Computed values

indium oxybromide/antimonene vdW heterojunction by r2SCAN+rVV10 => binding energy 9.97 meV/Å², spacing 3.64 Å, interface dipole 0.0588 eV
GeSe on HfNI by r2SCAN+rVV10 => binding energy 17.3 meV/Å², spacing 3.56 Å, interface dipole 0.140 eV
hafnium nitride chloride/bismuth telluride vdW heterojunction by r2SCAN+rVV10 => binding energy 12.4 meV/Å², spacing 3.59 Å, interface dipole -0.0864 eV
MoSi2N4/tin disulfide vdW heterojunction by r2SCAN+rVV10 => binding energy 16.1 meV/Å², spacing 3.36 Å, interface dipole -0.0881 eV
yttrium oxyiodide/SiH vdW heterojunction by r2SCAN+rVV10 => binding energy 7.56 meV/Å², spacing 2.93 Å, interface dipole -0.0304 eV
WSSe/SiH vdW heterojunction by r2SCAN+rVV10 => binding energy 10.0 meV/Å², spacing 2.75 Å, interface dipole 0.0110 eV
platinum ditelluride/mercuric iodide vdW heterojunction by r2SCAN+rVV10 => binding energy 10.8 meV/Å², spacing 3.71 Å, interface dipole -0.0834 eV
SnSb2Te4/hafnium nitride bromide vdW heterojunction by r2SCAN+rVV10 => binding energy 13.8 meV/Å², spacing 3.60 Å, interface dipole 0.106 eV
phosphorene/platinum disulfide vdW heterojunction by r2SCAN+rVV10 => binding energy 17.6 meV/Å², spacing 3.35 Å, interface dipole -0.0998 eV
PtSeTe/Mo0.25W0.75Te2 vdW heterojunction by r2SCAN+rVV10 => binding energy 15.7 meV/Å², spacing 3.85 Å, interface dipole 0.0856 eV
Bi2Te2Se/molybdenum diselenide vdW heterojunction by r2SCAN+rVV10 => binding energy 15.3 meV/Å², spacing 3.60 Å, interface dipole -0.0148 eV
bismuth tellurobromide/ZrSeS vdW heterojunction by r2SCAN+rVV10 => binding energy 10.8 meV/Å², spacing 3.39 Å, interface dipole -0.0570 eV